Q: What does DFT (LDA) give for O-site co-substituted SrTiO₃ perovskite (1 N + 1 F, 4-f.u. cell) (most stable of the arrangements considered, mechanically free, symmetry Pm, pseudocubic a, b, c from shortest to longest) (remark: the same calculation in PBEsol on the r2SCAN+rVV10 structure missed its lab check; functionals give different space groups)?
A: The electronic contribution to the permittivity along a is 6.10, the high-frequency dielectric constant along b is 6.13 and the high-frequency relative permittivity parallel to the c axis is 6.21.

Q: What does DFT (LDA) give for defective anatase TiO₂ (16 f.u. cell, 4 Ti → Ta, 1 Ti vacancy) (lowest-energy configuration found, zero stress, space group C2, axes of the ideal anatase cell with a ≤ b) (remark: the same calculation in PBEsol on the r2SCAN+rVV10 structure missed its lab check)?
A: The electronic contribution to the permittivity along a is 6.33, the high-frequency dielectric constant along b is 6.33 and the high-frequency relative permittivity parallel to the c axis is 5.80.

Task: estimate the DFT-PBEsol result for a rutile TiO₂ supercell (8 formula units) containing 2 oxygen vacancies and 2 Sr substituting for Ti (lowest-energy configuration found, relaxed to zero stress, space group P1, parent rutile axes with a ≤ b) (remark: the same calculation in PBEsol on the r2SCAN+rVV10 structure missed its lab check; the rutile cell is probably only metastable; the rutile cell is partly reconstructed; functionals give different forms of the rutile cell).
Answer: electronic contribution to the permittivity along a 4.54, high-frequency dielectric constant along b 4.76 and high-frequency relative permittivity parallel to the c axis 4.96

Task: estimate the DFT-PBEsol result for TiO₂:Al,Cl (rutile, 2 Al_Ti + 2 Cl_O in 8 f.u.) (lowest-energy configuration found, relaxed to zero stress, space group Cm, parent rutile axes with a ≤ b) (remark: the same calculation in PBEsol on the r2SCAN+rVV10 structure missed its lab check).
Answer: electronic contribution to the permittivity along a 5.26, high-frequency dielectric constant along b 5.26 and high-frequency relative permittivity parallel to the c axis 6.45

Task: estimate the DFT-PBEsol result for anatase TiO2 with 2 Er for Ti and 1 O vacancy in 8 formula units (lowest arrangement found, stress-free, space group P1, the ideal anatase cell's axes a ≤ b) (remark: the same calculation in PBEsol on the r2SCAN+rVV10 structure missed its lab check; the anatase cell is probably only metastable; the anatase cell is partly reconstructed).
Answer: electronic contribution to the permittivity along a 5.21, high-frequency dielectric constant along b 5.06 and high-frequency relative permittivity parallel to the c axis 5.24

Task: estimate the DFT (LDA) result for Ca-alloyed rock-salt MgO containing 2 Ca in place of Mg per 16 formula units (one quasi-random cell, stress-free, space group Fmmm, pseudocubic axes a ≤ b ≤ c) (remark: the same calculation in PBEsol on the r2SCAN+rVV10 structure missed its lab check).
Answer: electronic contribution to the permittivity along a 3.27, high-frequency dielectric constant along b 3.27 and high-frequency relative permittivity parallel to the c axis 3.27

Q: What does DFT (LDA) give for a (001) superlattice of rock-salt MgO and CaO (3 and 1 cation planes in turn, stress-free, space group P4/mmm, pseudocubic axes a ≤ b) (remark: the same calculation in PBEsol on the r2SCAN+rVV10 structure missed its lab check)?
A: The electronic contribution to the permittivity along a is 3.46, the high-frequency dielectric constant along b is 3.46 and the high-frequency relative permittivity parallel to the c axis is 3.35.

Task: estimate the DFT (LDA) result for rutile TiO₂ with 2 Ga_Ti and 1 V_O per 8-f.u. cell (lowest-energy configuration found, (101) film coherently strained to IrO₂, space group P1, ideal rutile axes) (remark: the same calculation in PBEsol on the r2SCAN+rVV10 structure missed its lab check; for one orientation of the dopants).
Answer: electronic contribution to the permittivity along a 6.29, high-frequency dielectric constant along b 6.07 and high-frequency relative permittivity parallel to the c axis 7.04

Task: estimate the DFT (LDA) result for rutile TiO2 with 2 Ga for Ti and 1 O vacancy in 8 formula units (lowest arrangement found, stress-free, space group Cm, the ideal rutile cell's axes a ≤ b) (remark: the same calculation in PBEsol on the r2SCAN+rVV10 structure missed its lab check).
Answer: electronic contribution to the permittivity along a 6.14, high-frequency dielectric constant along b 6.14 and high-frequency relative permittivity parallel to the c axis 7.02

Task: estimate the DFT (LDA) result for a (001) superlattice of anatase TiO2 and GeO2 (2 and 2 cation planes in turn, stress-free, space group P21/m, the ideal anatase cell's axes a ≤ b) (remark: the same calculation in PBEsol on the r2SCAN+rVV10 structure missed its lab check).
Answer: electronic contribution to the permittivity along a 5.32, high-frequency dielectric constant along b 5.31 and high-frequency relative permittivity parallel to the c axis 5.10

Q: What does DFT (LDA) give for anatase TiO2 with 1 Te for Ti in 8 formula units (stress-free, space group P-42m, the ideal anatase cell's axes a ≤ b) (remark: the same calculation in PBEsol on the r2SCAN+rVV10 structure missed its lab check; the gap is narrow, which makes responses unsure)?
A: The electronic contribution to the permittivity along a is 7.96, the high-frequency dielectric constant along b is 7.96 and the high-frequency relative permittivity parallel to the c axis is 7.06.

Task: estimate the DFT-PBEsol result for anatase TiO2 ((101) film at +3% biaxial strain, space group C2/m, the ideal anatase cell's axes) (remark: the same calculation in PBEsol on the r2SCAN+rVV10 structure missed its lab check).
Answer: electronic contribution to the permittivity along a 7.11, high-frequency dielectric constant along b 6.51 and high-frequency relative permittivity parallel to the c axis 6.25